Calculated properties

[r2SCAN meta-GGA] SnSiC2 in P63mc: lowest ω_opt(Γ) (< 0 if imaginary) = 86.94 cm^-1
[GGA-PBE] cubic LuIn₃ in Pm3̄m, no. 221: lowest ω_opt(Γ) (< 0 if imaginary) = 83.48 cm^-1
[PET-OMAD-S (machine-learned potential)] monoclinic Ta₂NbMoC₄ in Cm, no. 8: lowest ω_opt(Γ) (< 0 if imaginary) = 99.88 cm^-1
[SevenNet-0 (machine-learned potential)] ZrGe2SiS8 in C2/m (remark: doubtful: it relaxed to a cell whose proportions differ from the given one's by over 8%): lowest ω_opt(Γ) (< 0 if imaginary) = -158.7 cm^-1
[GGA-PBE] 2H-aluminum monophosphide, under biaxial strain of +1% in the (0001) plane: lowest ω_opt(Γ) (< 0 if imaginary) = 105.1 cm^-1
[PET-OMat-S+D3(BJ) (machine-learned potential)] monoclinic Na₂CoGaO₄ in C2/m, no. 12, ε_[010] = +2.4%, uniaxial: lowest ω_opt(Γ) (< 0 if imaginary) = 176.9 cm^-1
[PET-MAD-S 1.6 (machine-learned potential)] NiAs-type titanium monoarsenide, under biaxial strain of +0.8% in the (0001) plane: lowest ω_opt(Γ) (< 0 if imaginary) = 186.6 cm^-1
[MACE-MPA-0 (machine-learned potential)] orthorhombic GaAlPSb in Pmm2, no. 25: lowest ω_opt(Γ) (< 0 if imaginary) = 82.37 cm^-1
[DFT-LDA] tetragonal bismuth tetrathiophosphate in I4̄, no. 82, using the InPS₄ cell parameters: lowest ω_opt(Γ) (< 0 if imaginary) = 23.64 cm^-1
[MACE-MPA-0 (machine-learned potential)] cubic Ba₂LaPaO₆ in Fm3̄m, no. 225: lowest ω_opt(Γ) (< 0 if imaginary) = -169.6 cm^-1
[PET-OMat-S (machine-learned potential)] CuPt-ordered InGaAs2 in R3m: lowest ω_opt(Γ) (< 0 if imaginary) = 41.96 cm^-1
[PET-OMat-S (machine-learned potential)] tetragonal Na₂NiO₂ in I4/mmm, no. 139 (remark: not the ground state): lowest ω_opt(Γ) (< 0 if imaginary) = 123.7 cm^-1
[PET-OMat-S (machine-learned potential)] Ge3Sn3N8 in P-6: lowest ω_opt(Γ) (< 0 if imaginary) = -143.2 cm^-1
[PET-OMAD-S (machine-learned potential)] tetragonal barium ditelluride in I4/mcm, no. 140, under biaxial strain of -1% in the (001) plane: lowest ω_opt(Γ) (< 0 if imaginary) = -38.70 cm^-1
[PET-OMat-S (machine-learned potential)] monoclinic MgAlPO₅ in P2₁/c, no. 14, +2.25% [010]/[001] shear strain: lowest ω_opt(Γ) (< 0 if imaginary) = 81.76 cm^-1
[PET-OMat-S (machine-learned potential)] tetragonal Ga₂InPAs₂ in I4̄m2, no. 119: lowest ω_opt(Γ) (< 0 if imaginary) = 56.14 cm^-1
[GGA-PBE] ZrSiO4 in P-421m: lowest ω_opt(Γ) (< 0 if imaginary) = 36.08 cm^-1, ε_∞ (isotropic average) = 4.617, orientationally averaged refractive index in the long-wavelength limit = 2.149, extraordinary minus ordinary refractive index = 0.108; vs observed: ZrSiO4 (phase not stated): electronic permittivity = 3.8 (refractive index squared); ZrSiO4 (zircon, I41/amd): refractive index = 1.94 (at 589 nm, mean over optical directions), size of the birefringence = 0.059 (high-type zircon)
[GFN1-xTB (tight binding)] trigonal SiGe in P3̄m1, no. 164, ε_[0001] = -3%, uniaxial: lowest ω_opt(Γ) (< 0 if imaginary) = 47.37 cm^-1
[GGA-PBEsol] C15 ThRu₂, +2% biaxial strain parallel to (001), zero out-of-plane strain: lowest ω_opt(Γ) (< 0 if imaginary) = 26.08 cm^-1
[GGA-PBE] cubic nickel monoaluminide in P2₁3, no. 198, using the PtAl cell parameters: lowest ω_opt(Γ) (< 0 if imaginary) = 107.5 cm^-1
[r2SCAN meta-GGA] Hf2TiO6 in Immm, on the lattice of Hf2ZrO6: lowest ω_opt(Γ) (< 0 if imaginary) = -212.0 cm^-1
[GGA-PBE] SnGeC14 in P-4m2, -1% biaxial strain in the (001) plane: lowest ω_opt(Γ) (< 0 if imaginary) = 218.8 cm^-1, ε_∞ (isotropic average) = 7.110
[PBE+D3(BJ)] 1T-HfS2 in P-3m1, -1% uniaxial strain along [11-20]: lowest ω_opt(Γ) (< 0 if imaginary) = 151.6 cm^-1
[r2SCAN meta-GGA] orthorhombic WAg in Cmmm, no. 65: lowest ω_opt(Γ) (< 0 if imaginary) = -56.10 cm^-1